{"compound": "ordered Sn0.5Ge0.5Sb2Te4", "space_group": "Cm", "system": "nanosheet, 1 monolayer", "method": "HSE06@PBE", "remark": "doubtful", "electron affinity χ [eV]": 4.24}
{"compound": "MoS2", "system": "sheet", "method": "PBEsol", "electron affinity χ [eV]": 4.18}
{"compound": "ordered LaGa0.5Al0.5O3", "space_group": "I4/m", "system": "(100) face, 5.4 Å thick", "method": "revPBE+D3(BJ)", "electron affinity χ [eV]": 2.18}
{"compound": "BiSb3Te6", "space_group": "Pm", "system": "nanosheet, N = 2 layers", "method": "HSE06", "electron affinity χ [eV]": 4.26}
{"compound": "Y2O3", "space_group": "R-3c", "system": "(0001) surface, 12.5 Å film", "method": "PBEsol", "electron affinity χ [eV]": 1.09, "observed": "Y2O3 (Ia-3): electron affinity = 1.84 eV"}
{"compound": "Ta2O5", "space_group": "Pmmn", "system": "(010) surface, 19.5 Å film", "method": "LAK", "electron affinity χ [eV]": 4.36, "observed": "Ta2O5 (phase not stated): electron affinity = 3.3 eV"}
{"compound": "ordered Si0.5Ge0.5", "space_group": "Pmma", "system": "(001) face, H-terminated 16.8 Å slab", "method": "HSE06@PBE", "electron affinity χ [eV]": 3.52}
{"compound": "GeSi2", "space_group": "P3m1", "system": "(11-20) face, H-terminated 5.9 Å slab", "method": "HSE03", "electron affinity χ [eV]": 3.11}
{"compound": "NaSbTe2", "space_group": "R-3m", "system": "(11-20) face, 8.7 Å thick", "method": "PBEsol", "electron affinity χ [eV]": 3.74}
{"compound": "NaAlSSe", "space_group": "R3m", "system": "(11-20) face, 12.6 Å thick", "method": "LDA", "electron affinity χ [eV]": 3.22}
{"compound": "ordered Mg0.5Zn0.5O", "space_group": "R-3m", "system": "(10-10) face, 3.5 Å thick", "method": "HSE06@PBE", "electron affinity χ [eV]": 3.87}
{"compound": "WSe2", "system": "neutral V_W defect in a sheet, supercell size: 36 atoms", "method": "HSE06", "remark": "doubtful", "electron affinity χ [eV]": 4.62}
{"compound": "GeSb2SeTe3", "system": "nanosheet", "method": "PBEsol", "remark": "doubtful", "electron affinity χ [eV]": 4.15}
{"compound": "Zn5S3Te2", "space_group": "C2", "system": "(100) surface, 13.4 Å film", "method": "r2SCAN", "electron affinity χ [eV]": 4.04}
{"compound": "GaAl2P3", "system": "(010) slab, approx. thickness: 12 Å, orientation: {110} (parent cubic basis), substitution: As for outermost P", "method": "HSE06@PBE", "electron affinity χ [eV]": 3.94}
{"compound": "Ge5Si", "space_group": "Imm2", "system": "(100) face, H-terminated 6.1 Å slab", "method": "PBE", "electron affinity χ [eV]": 3.41}
{"compound": "Ga2AlSbAs2", "space_group": "Imm2", "system": "(100) surface, 8.3 Å film", "method": "HSE06", "electron affinity χ [eV]": 3.80}
{"compound": "CdBrI", "space_group": "P3m1", "system": "nanosheet, N = 2 layers", "method": "HSE06@PBE", "remark": "doubtful", "electron affinity χ [eV]": 4.00}
{"compound": "alpha-NaCoO2", "system": "(11-20) face, 10.1 Å thick", "method": "HSE06", "electron affinity χ [eV]": 2.36}
{"compound": "Al5InGa2Se8", "system": "sheet", "method": "AM05", "remark": "doubtful", "electron affinity χ [eV]": 3.65}
{"compound": "AlB3N2P2", "space_group": "Cm", "system": "sheet, 1 layer", "method": "PBE+D3(BJ)", "electron affinity χ [eV]": 3.64}
{"compound": "ordered Zr0.5Ti0.5O2", "space_group": "C2/m", "system": "(110) face, 7.3 Å thick", "method": "PBEsol", "electron affinity χ [eV]": 4.00}
{"compound": "Ga2NP", "space_group": "Pmn2_1", "system": "(100) face, 5.2 Å thick", "method": "PBE+D4", "electron affinity χ [eV]": 4.03}
{"compound": "Lu2O3", "system": "(0001) slab, ca. 12 Å thick, outermost oxygen exchanged for selenium", "method": "PBE", "electron affinity χ [eV]": 4.86}
{"compound": "2H-WTe2", "system": "nanosheet, 1 monolayer", "method": "r2SCAN+rVV10", "electron affinity χ [eV]": 3.70}
{"compound": "In5GaTe5Se", "system": "nanosheet", "method": "PBEsol", "electron affinity χ [eV]": 4.28}
{"compound": "InGaAlAs3", "system": "(010) slab, ~10 Å thick ({100} of the parent tetragonal lattice)", "method": "r2SCAN", "electron affinity χ [eV]": 4.15}
{"compound": "ilmenite-type ZnSnO3", "system": "(0001) face, 9.5 Å thick", "method": "PBE+D3(BJ)", "electron affinity χ [eV]": 5.14}
{"compound": "ordered GaP0.5As0.5", "space_group": "P3m1", "system": "(11-20) face, 7.8 Å thick", "method": "HSE06@PBE", "electron affinity χ [eV]": 3.55}
{"compound": "Bi3SbSe2Te4", "system": "nanosheet", "method": "PBEsol", "remark": "doubtful", "electron affinity χ [eV]": 4.82}
{"compound": "ordered In0.25Ga0.75Se", "space_group": "Cm", "system": "nanosheet, N = 2 layers", "method": "r2SCAN+D3(BJ)", "remark": "doubtful", "electron affinity χ [eV]": 3.88}
{"compound": "CuPt-ordered In0.5Ga0.5P", "space_group": "R3m", "system": "(11-20) face, 8.0 Å thick", "method": "PBEsol", "electron affinity χ [eV]": 4.06}